Calculated properties

When Zr6P2S (No. 12) is calculated with r²SCAN, the average interband ε₂ between 800 and 2500 nm is 36.